DFT results

| formula | symmetry | case | method | remark | result |
|---|---|---|---|---|---|
| bare Al(111) facet | - | reaction Pt(MeCp)Me3 → Pt(MeCp)Me2* + Me* (dissociative adsorption), 1.10 nm² supercell | transition-state theory on r2SCAN+rVV10 | this method missed its lab check on barriers; a barrierless path may exist; a higher saddle may lie on the way; a lower path may exist | log10 of the rate constant of crossing the barrier in s⁻¹ (from the adsorbed state, 100 °C) 10.5; log10 of the rate constant of crossing the barrier in s⁻¹ (from the adsorbed state, 200 °C) 11.1; log10 of the rate constant of crossing the barrier in s⁻¹ (from the adsorbed state, 300 °C) 11.5; log10 of the rate constant of crossing the barrier in s⁻¹ (from the adsorbed state, 400 °C) 11.7 |
| amorphous In-Zn mixed oxide with a molar In-to-Zn ratio of 1:2 | - | O atom (bonded to 2 In and 2 Zn; 3.34 Å from the defect) at an O vacancy (charge 0; the missing O was bonded to 2 In and 1 Zn; nearest metals Zn at 1.6 Å, In at 1.7 Å, In at 1.8 Å, In at 3.3 Å and Zn at 3.6 Å) | HSE06 on r2SCAN geometries | such values missed their lab check; a learned potential made the glass | quadrupole coupling C_Q of ¹⁷O 1.71 MHz |
| Mo | No. 229 | F-S pair, with F off-centre on a vacant Mo site and S on the Mo site,, separated by 2.67 Å, their lattice sites by 2.73 Å, no host atom adjacent to both, 4 Mo around F, 108-site supercell | RPBE on rescaled r2SCAN geometries | the same calculation in r2SCAN missed its lab check on indium's pairs in Cu and Ag; may include binding to the vacancy beside F | binding energy (positive if they attract) 1.119 eV |
| (111) facet of CdF₂ | - | reaction Cd(OCH3)* + F* → Cd vacancy + CdF(OCH3)(g) at a top Cd atom (originally bonded to 7 F), 1.50 nm² supercell | rev-vdW-DF2//r2SCAN+rVV10 | not checked against measurements; a state may be metastable | desorption energy of the etch product 3.93 eV |
| WSi₂ | No. 139 | palladium diffusion by exchange with a vacancy, on the W sublattice, in a pair with one W vacancy | r2SCAN meta-GGA | - | Bader charge of Pd (at the transition state) -0.79 e; magnetic moment of Pd (at the transition state) 0 μB; relaxation volume (at the transition state) 11.1 Å³; shortest Pd-Si distance (at the transition state) 2.42 Å; shortest Pd-W distance (at the transition state) 2.92 Å |
| NH2 adsorbed on chlorinated α-Al2O3(0001), with 5.1 terminal Cl and 5.1 bridging OH per nm² | - | coverage 0.73 per nm², reacted: NH3 (with H from the surface, unbound) | ωB97M-V//r2SCAN+rVV10 | not checked against measurements; other products may be lower | reactive adsorption energy from the gas (negative if exothermic) -1.40 eV |
| OH-terminated β-Ga₂O₃(010) with 5.8 terminal and 5.8 bridging hydroxyls per nm² | - | F atom (in F5W; bonded to W) of the adsorbed product of the step O-H* + WF6 → O-WF5* + HF, adsorbed at an areal density of 0.73/nm² | r2SCAN ΔSCF on r2SCAN+rVV10 geometries | its lab check passed, but had no case like this; the product may have lower forms; less sure, as electrons probably drifted into a level that the hole pulls down | core-level F 1s binding energy (from the vacuum level of the adsorbate-free surface, calibrated to one measured line) 690.08 eV |
| monoclinic ZrO₂ | No. 14 | substitutional rhenium on the zirconium site | r2SCAN with HSE06 band edges | spin-orbit coupling matters here, and is left out; less sure for a partly filled d or f shell; the host's gap may be too narrow | transition level above valence band (-1/-3) 4.61 eV; transition level below conduction band (-1/-3) 0.60 eV |
| SiHCl₃* → SiHCl₂* + Cl* on Co/Si-terminated CoSi(100) with 3.2 Me-amd per nm² | - | 1.56 nm² cell, Me-amd: N,N'-dimethylacetamidinate | RPBE//rev-vdW-DF2 | the layer has a lower arrangement that the search missed; the barrier may be too low, as DFT didn't follow the whole path | activation barrier from the adsorbed reactant 1.17 eV; energy of the transition state relative to the gas-phase reactant 1.21 eV |
| outward diffusion of H at the ferromagnetic Ni(111) surface | - | the most weakly bound atom of an adsorbed layer of 10.5 H atoms/nm² (5 per cell), with the others left on the surface, from its most stable site up to 2.15 Å deep to that on the surface | RPBE on rescaled rev-vdW-DF2 geometries | not checked against measurements | overall barrier (without zero-point energy) 0.21 eV |
| V_Ga close to the coherent Al₀.₅Ga₀.₅N/GaN(0001) heterointerface, Al₀.₅Ga₀.₅N strained to GaN | - | 4.1 Å into Al₀.₅Ga₀.₅N from interface 1, Ga-face (0001) GaN against Al₀.₅Ga₀.₅N, site bonded to 4 N | HSE06 hybrid DFT | one site in one model; a metastable level; the defect moves or rebonds away from this site; a broken-symmetry spin state; this method missed its lab check; includes rebonding | vertical level above valence band of GaN (charge +2 to +1) 2.85 eV; relaxation energy after the vertical transition (charge +2 to +1) 2.50 eV; mass-weighted displacement ΔQ between the charge states (+2/+1) 10.6 amu^½ Å |
| hydroxylated monoclinic HfO₂(1̄11) with 2.3 terminal and 2.3 bridging OH/nm² | - | reaction W(CO)6 → W(CO)5* + CO (neutral ligand's displacement), 1.31 nm² supercell | RPBE//r2SCAN+rVV10 | not checked against measurements; the barrier may be largely the molecule's release from another site | transition-state energy (relative to the separated reactants) 2.15 eV; reverse barrier (from the adsorbed products) 0.23 eV |